Simulation summary

r2SCAN run on Ni2Pt8Rh (C2/m) finished: free-carrier plasma frequency = 4.31 eV, rms band velocity at the Fermi level = 3.15 ×10⁵ m/s, figure of merit ρ_0λ = 9.66 ×10⁻¹⁶ Ω m², lowest free-carrier plasma energy = 3.87 eV, maximum plasma frequency = 4.71 eV, resistivity–mean free path product along the best axis = 7.90 ×10⁻¹⁶ Ω m²
r2SCAN run on Ba6Au5Sb (Immm) finished: free-carrier plasma frequency = 2.77 eV, rms band velocity at the Fermi level = 3.65 ×10⁵ m/s, figure of merit ρ_0λ = 25.7 ×10⁻¹⁶ Ω m², lowest free-carrier plasma energy = 2.47 eV, maximum plasma frequency = 2.94 eV, resistivity–mean free path product along the best axis = 21.8 ×10⁻¹⁶ Ω m²
r2SCAN run on AsLaNiRhSn (P4/nmm) finished: free-carrier plasma frequency = 3.32 eV, rms band velocity at the Fermi level = 3.25 ×10⁵ m/s, figure of merit ρ_0λ = 17.0 ×10⁻¹⁶ Ω m², lowest free-carrier plasma energy = 2.57 eV, maximum plasma frequency = 3.64 eV, resistivity–mean free path product along the best axis = 14.6 ×10⁻¹⁶ Ω m²
r2SCAN run on ScGaAl6 (Cmmm) finished: free-carrier plasma frequency = 6.91 eV, rms band velocity at the Fermi level = 9.43 ×10⁵ m/s, figure of merit ρ_0λ = 10.6 ×10⁻¹⁶ Ω m², lowest free-carrier plasma energy = 6.39 eV, maximum plasma frequency = 7.68 eV, resistivity–mean free path product along the best axis = 9.22 ×10⁻¹⁶ Ω m²
r2SCAN run on Cu3S2Sb (C2/m) finished: free-carrier plasma frequency = 3.23 eV, rms band velocity at the Fermi level = 3.83 ×10⁵ m/s, figure of merit ρ_0λ = 19.3 ×10⁻¹⁶ Ω m², lowest free-carrier plasma energy = 2.02 eV, maximum plasma frequency = 3.99 eV, resistivity–mean free path product along the best axis = 13.4 ×10⁻¹⁶ Ω m²
r2SCAN run on ordered TiTa0.5Nb0.5 (P4/mmm) finished: free-carrier plasma frequency = 5.28 eV, rms band velocity at the Fermi level = 4.07 ×10⁵ m/s, figure of merit ρ_0λ = 7.42 ×10⁻¹⁶ Ω m², lowest free-carrier plasma energy = 5.26 eV, maximum plasma frequency = 5.29 eV, resistivity–mean free path product along the best axis = 7.39 ×10⁻¹⁶ Ω m²
r2SCAN run on Ir3Sr (R-3m) finished: free-carrier plasma frequency = 2.89 eV, rms band velocity at the Fermi level = 2.42 ×10⁵ m/s, figure of merit ρ_0λ = 16.2 ×10⁻¹⁶ Ω m², lowest free-carrier plasma energy = 2.59 eV, maximum plasma frequency = 3.03 eV, resistivity–mean free path product along the best axis = 15.3 ×10⁻¹⁶ Ω m²
r²SCAN+rVV10 run on Rb3S6Tl2U (C2/m) finished: free-carrier plasma frequency = 0.84 eV, rms band velocity at the Fermi level = 1.91 ×10⁵ m/s, figure of merit ρ_0λ = 151 ×10⁻¹⁶ Ω m², lowest free-carrier plasma energy = 0.10 eV, maximum plasma frequency = 1.14 eV, resistivity–mean free path product along the best axis = 86.1 ×10⁻¹⁶ Ω m²
r2SCAN run on CrFeHf (Imma) finished: free-carrier plasma frequency = 3.61 eV, rms band velocity at the Fermi level = 3.35 ×10⁵ m/s, figure of merit ρ_0λ = 13.7 ×10⁻¹⁶ Ω m², lowest free-carrier plasma energy = 3.37 eV, maximum plasma frequency = 3.77 eV, resistivity–mean free path product along the best axis = 12.4 ×10⁻¹⁶ Ω m²
r2SCAN run on Sr2MgPd4Ga3 (P-4m2) finished: free-carrier plasma frequency = 4.83 eV, rms band velocity at the Fermi level = 6.32 ×10⁵ m/s, figure of merit ρ_0λ = 13.9 ×10⁻¹⁶ Ω m², lowest free-carrier plasma energy = 4.41 eV, maximum plasma frequency = 5.03 eV, resistivity–mean free path product along the best axis = 12.2 ×10⁻¹⁶ Ω m²
r2SCAN run on In4Ir2Y5 (Pbam) finished: free-carrier plasma frequency = 2.88 eV, rms band velocity at the Fermi level = 3.73 ×10⁵ m/s, figure of merit ρ_0λ = 24.6 ×10⁻¹⁶ Ω m², lowest free-carrier plasma energy = 2.00 eV, maximum plasma frequency = 4.06 eV, resistivity–mean free path product along the best axis = 14.8 ×10⁻¹⁶ Ω m²
r2SCAN run on CaAg2Al2 (I4/mmm) finished: free-carrier plasma frequency = 6.51 eV, rms band velocity at the Fermi level = 8.51 ×10⁵ m/s, figure of merit ρ_0λ = 10.3 ×10⁻¹⁶ Ω m², lowest free-carrier plasma energy = 5.52 eV, maximum plasma frequency = 6.95 eV, resistivity–mean free path product along the best axis = 9.06 ×10⁻¹⁶ Ω m²
r2SCAN run on GaNi2Tb6 (Immm) finished: free-carrier plasma frequency = 1.94 eV, rms band velocity at the Fermi level = 2.08 ×10⁵ m/s, figure of merit ρ_0λ = 29.7 ×10⁻¹⁶ Ω m², lowest free-carrier plasma energy = 1.57 eV, maximum plasma frequency = 2.23 eV, resistivity–mean free path product along the best axis = 23.3 ×10⁻¹⁶ Ω m²
r2SCAN run on Hf2Cu2Be15 (R-3m) finished: free-carrier plasma frequency = 4.49 eV, rms band velocity at the Fermi level = 6.29 ×10⁵ m/s, figure of merit ρ_0λ = 15.9 ×10⁻¹⁶ Ω m², lowest free-carrier plasma energy = 4.37 eV, maximum plasma frequency = 4.55 eV, resistivity–mean free path product along the best axis = 15.5 ×10⁻¹⁶ Ω m²
r2SCAN run on GaNi4Y (Cmmm) finished: free-carrier plasma frequency = 3.89 eV, rms band velocity at the Fermi level = 4.06 ×10⁵ m/s, figure of merit ρ_0λ = 14.6 ×10⁻¹⁶ Ω m², lowest free-carrier plasma energy = 3.58 eV, maximum plasma frequency = 4.44 eV, resistivity–mean free path product along the best axis = 13.0 ×10⁻¹⁶ Ω m²
r²SCAN+rVV10 run on Ba3Au4Sb2 (C2/m) finished: free-carrier plasma frequency = 3.01 eV, rms band velocity at the Fermi level = 6.35 ×10⁵ m/s, figure of merit ρ_0λ = 36.2 ×10⁻¹⁶ Ω m², lowest free-carrier plasma energy = 0.70 eV, maximum plasma frequency = 3.69 eV, resistivity–mean free path product along the best axis = 24.1 ×10⁻¹⁶ Ω m²
r2SCAN run on AlHfZn (P6_3/mmc) finished: free-carrier plasma frequency = 4.47 eV, rms band velocity at the Fermi level = 6.65 ×10⁵ m/s, figure of merit ρ_0λ = 17.1 ×10⁻¹⁶ Ω m², lowest free-carrier plasma energy = 3.26 eV, maximum plasma frequency = 6.21 eV, resistivity–mean free path product along the best axis = 9.95 ×10⁻¹⁶ Ω m²
r2SCAN run on HfVSi (I4/mmm) finished: free-carrier plasma frequency = 3.57 eV, rms band velocity at the Fermi level = 4.37 ×10⁵ m/s, figure of merit ρ_0λ = 17.7 ×10⁻¹⁶ Ω m², lowest free-carrier plasma energy = 2.73 eV, maximum plasma frequency = 3.92 eV, resistivity–mean free path product along the best axis = 15.0 ×10⁻¹⁶ Ω m²
r2SCAN run on InPd4Zn8 (Pmm2) finished: free-carrier plasma frequency = 5.93 eV, rms band velocity at the Fermi level = 7.75 ×10⁵ m/s, figure of merit ρ_0λ = 12.7 ×10⁻¹⁶ Ω m², lowest free-carrier plasma energy = 4.67 eV, maximum plasma frequency = 7.36 eV, resistivity–mean free path product along the best axis = 8.63 ×10⁻¹⁶ Ω m²
r2SCAN run on BaSr2Au (R3m) finished: free-carrier plasma frequency = 0.53 eV, rms band velocity at the Fermi level = 2.37 ×10⁵ m/s, figure of merit ρ_0λ = 524 ×10⁻¹⁶ Ω m², lowest free-carrier plasma energy = 0.22 eV, maximum plasma frequency = 0.63 eV, resistivity–mean free path product along the best axis = 394 ×10⁻¹⁶ Ω m²
r2SCAN run on Ir5PdY6 (Immm) finished: free-carrier plasma frequency = 4.45 eV, rms band velocity at the Fermi level = 6.48 ×10⁵ m/s, figure of merit ρ_0λ = 17.3 ×10⁻¹⁶ Ω m², lowest free-carrier plasma energy = 3.41 eV, maximum plasma frequency = 4.98 eV, resistivity–mean free path product along the best axis = 14.0 ×10⁻¹⁶ Ω m²
r2SCAN run on Cu3Ni (C2/m) finished: free-carrier plasma frequency = 6.21 eV, rms band velocity at the Fermi level = 5.83 ×10⁵ m/s, figure of merit ρ_0λ = 7.71 ×10⁻¹⁶ Ω m², lowest free-carrier plasma energy = 5.97 eV, maximum plasma frequency = 6.40 eV, resistivity–mean free path product along the best axis = 6.86 ×10⁻¹⁶ Ω m²
r2SCAN run on Au4Ca3Mg7 (C2/m) finished: free-carrier plasma frequency = 4.27 eV, rms band velocity at the Fermi level = 5.94 ×10⁵ m/s, figure of merit ρ_0λ = 17.3 ×10⁻¹⁶ Ω m², lowest free-carrier plasma energy = 3.39 eV, maximum plasma frequency = 5.29 eV, resistivity–mean free path product along the best axis = 11.8 ×10⁻¹⁶ Ω m²
r2SCAN run on AgPd3Zr2 (P4mm) finished: free-carrier plasma frequency = 4.06 eV, rms band velocity at the Fermi level = 6.02 ×10⁵ m/s, figure of merit ρ_0λ = 18.4 ×10⁻¹⁶ Ω m², lowest free-carrier plasma energy = 3.49 eV, maximum plasma frequency = 4.31 eV, resistivity–mean free path product along the best axis = 16.1 ×10⁻¹⁶ Ω m²